DFT results

formula & symmetry & system & experiment & functional & remark & result \\
\hline
Pd$_5$ZnBi & P4/mmm, no. 123 & +1% biaxial strain in the (001) plane & - & r2SCAN+rVV10 & doubtful & density of states N(E) averaged over approximately E$_F$ ± 0.2 eV 0.551 states/eV per atom \\
IrAlF$_6$ & R$\bar{3}$, no. 148 & - & - & DFT (r2SCAN) & - & volume per atom 11.3 Å3/atom \\
Zn$_4$SnTe$_5$ & Imm2, no. 44 & - & - & hybrid DFT (HSE06) & - & calculated lowest direct bandgap 1.837 eV \\
Rb$_2$MoBr$_5$I & I4mm, no. 107 & - & - & AM05 & doubtful: it includes the strain energy of another functional's geometry & formation energy per atom -1.08 eV/atom \\
TiNbCo2Si4 & P-4m2 & - & - & DFT-LDA & doubtful: the average over energy may be far from the value at the Fermi level itself, and can even change the other way & density of states N(E) averaged over approximately E$_F$ ± 0.2 eV 0.737 states/eV per atom \\
C$_{10}$H$_{22}$MnN$_4$O$_{16}$P$_4$ & P$\bar{1}$, no. 2 & - & - & rVV10 & - & lowest ω$_{opt}$(Γ) (< 0 if imaginary) 53.70 cm⁻¹ \\
Rh$_5$RuAl$_6$ & Cmmm, no. 65 & - & - & DFT (PBEsol) & - & density of states N(E) averaged over approximately E$_F$ ± 0.4 eV 0.177 states/eV per atom; G$_{VRH}$ 124.5 GPa; aggregate Young's modulus Y (VRH) 313.2 GPa; Poisson's ratio (Voigt–Reuss–Hill average) 0.257; longitudinal wave speed c$_L$ in a polycrystal 6.813 km/s; isotropic aggregate V$_S$ 3.894 km/s \\
Sr$_2$Zn$_3$Al & P$\bar{6}$m2, no. 187 & +1% biaxial strain in the (11-20) plane & - & DFT (r2SCAN) & - & cell parameter a 4.570 angstrom; lattice parameter c 8.658 angstrom; mass density 4.257 g/cm^3; mean nearest-neighbor separation 2.872 angstrom; smallest first-neighbour distance of zinc 2.619 angstrom; largest Zn–ligand distance in the first coordination shell 2.647 angstrom \\
Sr$_2$FeAsO$_6$ & I4/m, no. 87 & spins alternating (001) planes & - & DFT (r2SCAN) & doubtful: it includes the strain energy of another functional's geometry & relative energy vs. the run started from ferromagnetic order -81.09 meV per Fe atom \\
BP & P6$_3$/mmc, no. 194 & -1.5% biaxial strain in the (0001) plane & unstrained BP (zincblende, F-43m): electron mass 0.67 m_e (300 K) & DFT-LDA & - & m$_e$* 0.40 mₑ \\
NiRe$_2$O$_8$ & P$\bar{3}$, no. 147 & spins up-up-down & - & hybrid DFT (HSE06) & - & magnetic moment per atom 0.06 μB/atom \\
BeHgMgS3 & Imm2 & - & - & DFT (PBEsol) & - & volume per atom 20.3 Å3/atom \\
Ge$_5$Si$_{10}$C & P3m1, no. 156 & +2% biaxial strain in the (0001) plane & - & DFT (r2SCAN) & - & cell parameter a 3.879 angstrom; lattice parameter c 25.05 angstrom; mass density 3.337 g/cm^3; mean nearest-neighbor separation 2.319 angstrom; smallest first-neighbour distance of silicon 1.926 angstrom; largest Si–ligand distance in the first coordination shell 2.424 angstrom \\
Ba2ZnO3 & P-3m1 & - & - & DFT (PBEsol) & - & formation energy per atom -2.02 eV/atom \\
InAl$_2$As$_3$ & Imm2, no. 44 & -1% uniaxial strain along [001] & - & SevenNet-0 (machine-learned potential) & - & volume per atom 25.3 Å3/atom \\
TaIrCo$_4$ & F$\bar{4}$3m, no. 216 & - & - & PBEsol+DMFT & - & highest long-lived on-site d-electron moment in the paramagnetic (PM) phase 0.522 μ_B; largest instantaneous d-shell magnetic moment 1.518 μ_B; effective mass enhancement 1.707 \\
rosiaite-type PbSb$_2$O$_6$ & - & - & - & rSCAN & - & m$_e$* 0.40 mₑ \\
ZrPt$_6$Ag & Amm2, no. 38 & - & - & SevenNet-l3i5 (machine-learned potential) & - & bulk modulus 206 GPa \\
Na$_2$SO$_3$ & P2$_1$/c, no. 14 & on the lattice of Ag2SO3 & - & DFT (PBEsol) & - & calculated band gap E$_g$ 4.99 eV \\
Hf5ZrO2 & C2 & - & - & DFT (PBEsol) & - & formation energy per atom -1.47 eV/atom \\
TiTaO4 & P2/c & - & - & hybrid DFT (HSE06) & - & magnetic moment per atom 0.17 μB/atom \\
TiTaIrRu$_5$ & Pmm2, no. 25 & - & - & DFT (r2SCAN) & - & density of states N(E) averaged over approximately E$_F$ ± 0.2 eV 1.091 states/eV per atom; G$_{VRH}$ 130.7 GPa; aggregate Young's modulus Y (VRH) 341.0 GPa; Poisson's ratio (Voigt–Reuss–Hill average) 0.304; longitudinal wave speed c$_L$ in a polycrystal 5.880 km/s; isotropic aggregate V$_S$ 3.119 km/s \\
ordered Ge$_{0.5}$Sn$_{0.5}$Te$_{0.25}$S$_{0.25}$Se$_{0.5}$ & Cm, no. 8 & - & - & hybrid DFT (HSE06) & - & calculated band gap E$_g$ 0.85 eV \\
NiRhPdGa & F-43m & - & - & DFT (PBEsol) & without LO-TO splitting & highest phonon wavenumber at q = 0 (without LO–TO splitting) 220 cm⁻¹ \\
K$_2$TlAs & Amm2, no. 38 & - & - & DFT (r2SCAN) & - & mass density 4.114 g/cm^3; mean nearest-neighbor separation 3.134 angstrom; cell parameter a 4.359 angstrom; b lattice parameter 5.197 angstrom; lattice parameter c 12.74 angstrom; ⟨d$_{NN}$⟩ (K site, 15-fold coordination) 3.993 angstrom \\
ordered SrSi$_{0.25}$Ge$_{0.75}$ & Cm, no. 8 & - & - & BEEF-vdW & doubtful: it includes the strain energy of another functional's geometry & formation energy per atom -0.57 eV/atom \\
HfMnIrSn & F$\bar{4}$3m, no. 216 & - & - & DFT (r2SCAN) & - & mass density 14.09 g/cm^3; mean nearest-neighbor separation 2.752 angstrom; cell parameter a 6.354 angstrom; ⟨d$_{NN}$⟩ (Hf site, 8-fold coordination) 2.752 angstrom \\
C16H14IN3Te2 & P1 & - & - & HSE06+D3(BJ) & doubtful & hole conductivity effective mass (directional harmonic mean) 2.321 mₑ \\
Au$_3$Cu$_2$ & P$\bar{3}$m1, no. 164 & +1.2% uniaxial strain along [11-20] & - & DFT (r2SCAN) & - & average lateral strain -0.622 % \\
ordered In$_{0.875}$Ga$_{0.125}$Se$_{0.5}$S$_{0.5}$ & P3m1, no. 156 & - & - & SCAN+rVV10 & - & hole conductivity effective mass (directional harmonic mean) 0.367 mₑ \\
rock-salt AlN & - & -3% uniaxial strain along [110], other dimensions held & - & SCAN+rVV10 & - & hole conductivity effective mass (directional harmonic mean) 0.608 mₑ; strain energy 16.95 meV/atom; axial stress under uniaxial loading (tensile positive) -22.38 GPa \\
Ba$_2$PtHgN & P4/mmm, no. 123 & - & - & DFT-LDA & - & density of states N(E) averaged over approximately E$_F$ ± 0.2 eV 0.657 states/eV per atom; G$_{VRH}$ 27.72 GPa; aggregate Young's modulus Y (VRH) 73.22 GPa; elastic tensor component C$_{11}$ 99.19 GPa; elastic tensor component C$_{12}$ 25.07 GPa; elastic tensor component C$_{13}$ 42.73 GPa \\